Simulation summary

Mo (110), bare, reaction Ru(tmm)(CO)3 → Ru(tmm)(CO)3* (between the inhibitors; Ru(tmm)(CO)3 = tricarbonyl(trimethylenemethane)ruthenium) at a full inhibitor layer of (dimethylamino)trimethylsilane (bound by SiMe3(NMe2) → SiC5H14N* + ½ H2; 2.0 per nm²), 1.54 nm² slab cell, gas phase at 10 Pa by transition-state theory on r2SCAN+rVV10 (remark: not checked against measurements; from a constrained structure, not a true saddle; its electronic state is in doubt; the inhibitors move aside, over an unknown barrier; the top may be a constrained point on the way into the layer; with estimated vibrations) → Arrhenius activation energy referenced to the adsorbed state at 250 °C 0.27 eV, log₁₀ of the Arrhenius prefactor for the surface reaction starting from the adsorbed state, in s⁻¹, at 250 °C 11.0, log10 of the first-order rate constant for reaction of the adsorbed species, in s⁻¹, at 250 °C 8.4
hydroxylated wurtzite ZnO(0001), with 5.6 bridging OH per nm², reaction MoO2Cl2 → MoO2Cl* + Cl* at a full inhibitor layer of (dimethylamino)trimethylsilane (bound by SiMe3(NMe2) + H* → SiC3H9* + C2H7N; 2.8 per nm²), less one molecule per cell,, 1.44 nm² cell, gas at 10 Pa by transition-state theory on r2SCAN+rVV10 (remark: not checked against measurements; the polar slab has an unscreened field; with estimated vibrations) → Arrhenius activation energy referenced to the adsorbed state at 400 °C 0.47 eV, log₁₀ of the Arrhenius prefactor for the surface reaction starting from the adsorbed state, in s⁻¹, at 400 °C 13.2, log10 of the first-order rate constant for reaction of the adsorbed species, in s⁻¹, at 400 °C 9.7, log10 of the back-reaction rate constant in s⁻¹ at 400 °C 7.4, log10 of the gross forward rate per site in s⁻¹ at 400 °C, not corrected for the reverse reaction 4.2
Ru (0001), bare, reaction HfCl4 → HfCl3* + Cl* at a full inhibitor layer of 3-hexyne (bound by hexyne → C6H9* + ½ H2; 3.2 per nm²), less one molecule per cell,, 1.57 nm² slab cell, gas phase at 10 Pa by transition-state theory on r2SCAN+rVV10 (remark: not checked against measurements; from a constrained structure, not a true saddle; the top may be a constrained point on the way into the layer; with estimated vibrations) → Arrhenius activation energy referenced to the adsorbed state at 250 °C 0.05 eV, log₁₀ of the Arrhenius prefactor for the surface reaction starting from the adsorbed state, in s⁻¹, at 250 °C 12.4
methylated amorphous SiO2 (a model of SiOCH), with 2.8 Si-CH3 and 1.4 OH per nm², carrying the product of O-H* + Ru(EtCp)(NC4H4) → O-Ru(EtCp)* + pyrrole, reaction Ru(EtCp)* + H2 → RuH* + EtCpH, 1.45 nm² slab cell, gas phase at 10 Pa by transition-state theory on optB88-vdW//r2SCAN+rVV10 (remark: not checked against measurements; from a constrained structure, not a true saddle; one patch of a glass that a learned potential made; the adsorbed and transition states count from slightly different forms of the surface; the reference surface relaxed to a lower form; the slab may have a lower form; with estimated vibrations) → Arrhenius activation energy referenced to the adsorbed state at 250 °C 1.09 eV, log10 of the first-order rate constant for reaction of the adsorbed species, in s⁻¹, at 250 °C 2.5
non-crystalline HfO2 (OH coverage 6.7 nm⁻²) carrying the Mo(cht)(CO)2* fragment of Mo(cht)(CO)3 → Mo(cht)(CO)2* + CO, reaction Mo(cht)(CO)2* + H2 → Mo(cht)(CO)2(H2) (which leaves the surface), 1.19 nm² slab cell, gas phase at 10 Pa by transition-state theory on rev-vdW-DF2//r2SCAN+rVV10 (remark: not checked against measurements; a higher saddle may lie on the way; one patch of a glass that a learned potential made; the precursor's own reaction is doubtful; the reference surface relaxed to a lower form; the surface rearranged as it relaxed) → Arrhenius activation energy referenced to the adsorbed state at 250 °C 0.75 eV, log10 of the first-order rate constant for reaction of the adsorbed species, in s⁻¹, at 250 °C 4.5, log10 of the back-reaction rate constant in s⁻¹ at 250 °C 6.8, log10 of the reaction probability at 250 °C -8.8
OH-terminated a-WO3 (4.1 OH/nm²) as a model for tungsten native oxide, reaction C4H10O3P* + H2O → BuPO3H2 + OH* at a full inhibitor layer of butylphosphonic acid (bound by BuPO3H2 + OH* → PC4H10O3* + H2O; 1.4 per nm²), 1.46 nm² slab cell, gas phase at 10 Pa by transition-state theory on optB88-vdW//r2SCAN+rVV10 (remark: r2SCAN+rVV10 missed its lab check on layers' densities and losses; an approximate top, which may be no true saddle; an unconfirmed saddle; one patch of a glass that a learned potential made; with estimated vibrations) → Arrhenius activation energy referenced to the adsorbed state at 250 °C 2.01 eV, log10 of the first-order rate constant for reaction of the adsorbed species, in s⁻¹, at 250 °C -4.1, log10 of the back-reaction rate constant in s⁻¹ at 250 °C 0.6, log10 of the reaction probability at 250 °C -15.3
2×1-reconstructed Si(100) with both atoms of each dimer terminated by one H apiece, reaction Si-H* + MoO2(acac)2 → Si-(MoO2(acac)2·H)* (MoO2(acac)2 = bis(acetylacetonato)dioxomolybdenum), 2.36 nm² slab cell, gas phase at 10 Pa by transition-state theory on r2SCAN+rVV10 (remark: this method missed its lab check on sticking probabilities; a spin crossing wasn't calculated; the path was followed in a higher electronic state) → Arrhenius activation energy referenced to the adsorbed state at 250 °C 0.98 eV, log₁₀ of the Arrhenius prefactor for the surface reaction starting from the adsorbed state, in s⁻¹, at 250 °C 11.9, log10 of the first-order rate constant for reaction of the adsorbed species, in s⁻¹, at 250 °C 2.4, log10 of the back-reaction rate constant in s⁻¹ at 250 °C -4.5, log10 of the reaction probability at 250 °C -8.9
amorphous MoO3 with 4.1 OH per nm² (a model of molybdenum's native oxide), reaction [C4H12NSi]* + Ru(tmm)(CO)3 → [C4H12NSi]Ru(tmm)(CO)2* + CO (Ru(tmm)(CO)3 = tricarbonyl(trimethylenemethane)ruthenium) at a full inhibitor layer of bis(dimethylamino)dimethylsilane (bound by SiMe2(NMe2)2 + H* → SiC4H12N* + C2H7N; 2.0 per nm²), 1.46 nm² cell, gas at 10 Pa by transition-state theory on optB88-vdW//r2SCAN+rVV10 (remark: not checked against measurements; an unconfirmed saddle; one patch of a glass that a learned potential made; with estimated vibrations) → Arrhenius activation energy referenced to the adsorbed state at 250 °C 1.71 eV, log10 of the first-order rate constant for reaction of the adsorbed species, in s⁻¹, at 250 °C -3.3, log10 of the back-reaction rate constant in s⁻¹ at 250 °C 4.4, log10 of the reaction probability at 250 °C -14.6
amorphous Si3N4 with 4.3 NH2 and 4.3 NH per nm², carrying the product of N-H* + Ru(cymene)(chd) → N-Ru(cymene)(chd·H)*, reaction Ru(cymene)(chd·H)* + H2 → Ru(chd·H)(H2)* + cymene (with the co-reactant's H-H bond parted), 1.16 nm² slab cell, gas phase at 10 Pa by transition-state theory on optB88-vdW//r2SCAN+rVV10 (remark: not checked against measurements; a lower path may exist; crowded by its periodic images; its edge-sharing tetrahedra may be unusually reactive; one patch of a glass that a learned potential made; the reference surface relaxed to a lower form; the saddle covers only part of the step; the slab has a lower form; the surface rearranged as it relaxed; with estimated vibrations) → Arrhenius activation energy referenced to the adsorbed state at 250 °C 0.89 eV, log10 of the first-order rate constant for reaction of the adsorbed species, in s⁻¹, at 250 °C 2.9, log10 of the back-reaction rate constant in s⁻¹ at 250 °C 1.7, log10 of the reaction probability at 250 °C -10.5
TiN (100), bare, reaction Mo(CO)6 → Mo(CO)5* + CO* at a full inhibitor layer of benzenethiol (bound by PhSH → C6H5S* + ½ H2; 2.8 per nm²), less one molecule per cell,, 1.78 nm² slab cell, gas phase at 10 Pa by transition-state theory on rev-vdW-DF2//r2SCAN+rVV10 (remark: not checked against measurements; its electronic state is in doubt; the inhibitors move aside, over an unknown barrier; with estimated vibrations) → Arrhenius activation energy referenced to the adsorbed state at 250 °C 1.06 eV, log10 of the first-order rate constant for reaction of the adsorbed species, in s⁻¹, at 250 °C 2.9, log10 of the gross forward rate per site in s⁻¹ at 250 °C, not corrected for the reverse reaction -4.3
bare Si-Co-Si-terminated CoSi2(111) surface, reaction Ru(tmm)(CO)3 → Ru(tmm)(CO)2* + CO* (Ru(tmm)(CO)3 = tricarbonyl(trimethylenemethane)ruthenium) at a full inhibitor layer of aniline (bound by aniline → C6H6N* + H*; 3.6 per nm²), 1.10 nm² slab cell, gas phase at 10 Pa by transition-state theory on rev-vdW-DF2//r2SCAN+rVV10 (remark: not checked against measurements; a structure isn't fully relaxed; an upper limit; from a constrained structure, not a true saddle; the true top may be higher; with estimated vibrations) → Arrhenius activation energy referenced to the adsorbed state at 250 °C 2.25 eV, log10 of the first-order rate constant for reaction of the adsorbed species, in s⁻¹, at 250 °C -11.0, log10 of the reaction probability at 250 °C -24.7
bare Cu(111), reaction Ru(PhEt)(Et-chd) → Ru(Et-chd)* + PhEt* (Ru(PhEt)(Et-chd) = (1-ethyl-1,4-cyclohexadiene)(ethylbenzene)ruthenium) at a full inhibitor layer of aniline (bound by aniline → C6H6N* + ½ H2; 5.4 per nm²), 1.48 nm² cell, gas at 10 Pa by transition-state theory on optB88-vdW//r2SCAN+rVV10 (remark: not checked against measurements; a higher saddle may lie on the way; a surface atom is drawn up, over an unknown barrier; from a constrained structure, not a true saddle; with estimated vibrations) → Arrhenius activation energy referenced to the adsorbed state at 250 °C 2.54 eV, log10 of the first-order rate constant for reaction of the adsorbed species, in s⁻¹, at 250 °C -10.4, log10 of the back-reaction rate constant in s⁻¹ at 250 °C 6.4, log10 of the gross forward rate per site in s⁻¹ at 250 °C, not corrected for the reverse reaction -17.6
wurtzite CoO(0001) with 5.7 bridging OH per nm² (a model of native cobalt oxide), reaction O-H* + Hf(NMe2)4 → O-Hf(NMe2)3* + HNMe2 (Hf(NMe2)4 = tetrakis(dimethylamido)hafnium) at a full inhibitor layer of 3-hexyne (bound by hexyne + H* → C6H11*; 2.8 per nm²), less one molecule per cell,, 1.40 nm² slab cell, gas phase at 10 Pa by transition-state theory on rev-vdW-DF2//r2SCAN+rVV10 (remark: not checked against measurements; from a constrained structure, not a true saddle; the top may be a constrained point on the way into the layer; this method nearly closes the oxide's gap; with estimated vibrations) → Arrhenius activation energy referenced to the adsorbed state at 250 °C 0.79 eV, log10 of the first-order rate constant for reaction of the adsorbed species, in s⁻¹, at 250 °C 4.4, log10 of the back-reaction rate constant in s⁻¹ at 250 °C 0.2, log10 of the reaction probability at 250 °C -8.1
NiAl (110), bare, reaction Ru(tmm)(CO)3 → C7H5O3Ru* + H* (by C-H scission; Ru(tmm)(CO)3 = tricarbonyl(trimethylenemethane)ruthenium), 0.92 nm² slab cell, gas phase at 10 Pa by transition-state theory on rev-vdW-DF2//r2SCAN+rVV10 (remark: this method missed its lab check on sticking probabilities; a higher saddle may lie on the way; the adsorbed molecule has a nearly broken bond; with estimated vibrations) → Arrhenius activation energy referenced to the adsorbed state at 250 °C 0.70 eV, log10 of the first-order rate constant for reaction of the adsorbed species, in s⁻¹, at 250 °C 6.7
W (110), bare, reaction Mo(CO)6 → Mo(CO)5* + CO* at a full inhibitor layer of (dimethylamino)dimethyl(octyl)silane (bound by SiMe2(nOct)(NMe2) → SiC11H26N* + CH3*; 1.3 per nm²), 1.48 nm² slab cell, gas phase at 10 Pa by transition-state theory on rev-vdW-DF2//r2SCAN+rVV10 (remark: not checked against measurements; from a constrained structure, not a true saddle; the inhibitors move aside, over an unknown barrier; the rate leaves out the wait in a deeper state, so may be far too fast; the top may be a constrained point on the way into the layer; with estimated vibrations) → Arrhenius activation energy referenced to the adsorbed state at 250 °C 0.69 eV, log10 of the first-order rate constant for reaction of the adsorbed species, in s⁻¹, at 250 °C 5.4, log10 of the back-reaction rate constant in s⁻¹ at 250 °C -15.6, log10 of the reaction probability at 250 °C -6.7
OH-terminated amorphous Al2O3 (7.2 OH nm⁻²), reaction O-H* + MoO2(acac)2 → O-MoO2(acac)* + Hacac (MoO2(acac)2 = bis(acetylacetonato)dioxomolybdenum) at a full inhibitor layer of acetic acid (bound by AcOH + OH* → C2H3O2* + H2O; 5.4 per nm²), 1.11 nm² slab cell, gas phase at 10 Pa by transition-state theory on optB88-vdW//r2SCAN+rVV10 (remark: not checked against measurements; crowded by its periodic images; one patch of a glass that a learned potential made; the inhibitors move aside, over an unknown barrier; the reference layer relaxed to a lower form; the slab has a lower form; with estimated vibrations) → Arrhenius activation energy referenced to the adsorbed state at 250 °C 2.61 eV, log10 of the first-order rate constant for reaction of the adsorbed species, in s⁻¹, at 250 °C -15.0
disordered RuO2 layer on Ru(0001), with 3.8 OH per nm² (a model of ruthenium's native oxide), reaction O-H* + Zr(NMe2)4 → O-Zr(NMe2)3* + HNMe2 (Zr(NMe2)4 = tetrakis(dimethylamido)zirconium), 1.57 nm² cell, gas at 10 Pa by transition-state theory on rev-vdW-DF2//r2SCAN+rVV10 (remark: this method missed its lab check on sticking probabilities; includes a change of the surface's moments; includes a rearrangement of the surface; its electronic state is in doubt; one patch of a glass that a learned potential made) → Arrhenius activation energy referenced to the adsorbed state at 250 °C 0.06 eV, log10 of the first-order rate constant for reaction of the adsorbed species, in s⁻¹, at 250 °C 12.3
hydroxylated monoclinic ZrO2(-111), with 4.5 bridging OH per nm², carrying the product of O-H* + RuCpEt(CO)2 → O-RuEt(CO)2* + CpH, reaction RuEt(CO)2* + H2 → RuH(CO)2* + C2H6, 1.33 nm² slab cell, gas phase at 10 Pa by transition-state theory on rev-vdW-DF2//r2SCAN+rVV10 (remark: not checked against measurements; a higher saddle may lie on the way; the reference surface relaxed to a lower form) → Arrhenius activation energy referenced to the adsorbed state at 250 °C 0.69 eV, log10 of the first-order rate constant for reaction of the adsorbed species, in s⁻¹, at 250 °C 3.0, log10 of the back-reaction rate constant in s⁻¹ at 250 °C -0.4, log10 of the reaction probability at 250 °C -9.7
bare C54-TiSi2(001) slab, reaction C4H12NSi* + H2O → C4H13NSi + OH* at a full inhibitor layer of bis(dimethylamino)dimethylsilane (bound by SiMe2(NMe2)2 → SiC4H12N* + C2H6N*; 1.3 per nm²), 1.57 nm² slab cell, gas phase at 10 Pa by transition-state theory on rev-vdW-DF2//r2SCAN+rVV10 (remark: r2SCAN+rVV10 missed its lab check on layers' densities and losses; the slab has a lower form) → Arrhenius activation energy referenced to the adsorbed state at 250 °C 0.40 eV, log10 of the first-order rate constant for reaction of the adsorbed species, in s⁻¹, at 250 °C 8.7, log10 of the back-reaction rate constant in s⁻¹ at 250 °C 3.2, Arrhenius activation energy for desorption of the gaseous product at 250 °C 1.05 eV, base-10 logarithm of the product desorption rate constant in s⁻¹ at 250 °C 9.2, log10 of the reaction probability at 250 °C -1.6
La2O3(0001) (hexagonal, hydroxylated, 10.0 OH/nm²), reaction O-H* + Ru(EtCp)2 → O-Ru(EtCp)* + EtCpH (Ru(EtCp)2 = bis(ethylcyclopentadienyl)ruthenium), 1.20 nm² slab cell, gas phase at 10 Pa by transition-state theory on rev-vdW-DF2//r2SCAN+rVV10 (remark: this method missed its lab check on sticking probabilities; the slab has a lower form; the surface has many forms, and lower ones may exist) → Arrhenius activation energy referenced to the adsorbed state at 250 °C 2.13 eV, log10 of the first-order rate constant for reaction of the adsorbed species, in s⁻¹, at 250 °C -8.3, log10 of the back-reaction rate constant in s⁻¹ at 250 °C 10.3, log10 of the reaction probability at 250 °C -19.3
amorphous Ta2O5 (4.7 OH·nm⁻²) following chemisorption of Ru(chd)(CO)3 as Ru(chd)(CO)2* + CO, reaction Ru(chd)(CO)2* + H2 → Ru(chd)(CO)2(H2) (which leaves the surface), 1.27 nm² slab cell, gas phase at 10 Pa by transition-state theory on rev-vdW-DF2//r2SCAN+rVV10 (remark: not checked against measurements; one patch of a glass that a learned potential made; the precursor's own reaction is doubtful; the saddle may be that of another motion; the slab has a lower form) → Arrhenius activation energy referenced to the adsorbed state at 250 °C 0.54 eV, log10 of the first-order rate constant for reaction of the adsorbed species, in s⁻¹, at 250 °C 7.0, log10 of the back-reaction rate constant in s⁻¹ at 250 °C 8.5, log10 of the reaction probability at 250 °C -5.8